Compound, Symmetry, Functional, Remark, Result
YAlN2, P4/mmm, AM05, -, elastic modulus C13 99.03 GPa; elastic modulus C33 360.6 GPa; elastic modulus C44 148.9 GPa
Pt3Se4Te2, P-3m1, SCAN, doubtful: it includes the strain energy of another functional's geometry, formation energy -0.46 eV per atom